DFT results

monoclinic Fe4Al13 / r2SCAN0 / site-resolved spin magnetic moment of Fe: 2.67 μB
hcp Tb (P63/mmc) / PBEsol (remark: 4f moments left out) / net magnetic moment μ: 0.00 Bohr magnetons per atom; vs observed: saturation moment per atom = 9.34 μB (magnetization)